{"formula": "gamma-MgH2", "sg": "Pbcn", "case": "started as Pca21", "xc": "DFT-PBEsol", "E − E(Pbcn) [meV/atom]": 0.000}
{"formula": "rutile GeO2", "case": "initial structure: rutile", "xc": "DFT-PBEsol", "E − E(Pbcn) [meV/atom]": -24.46}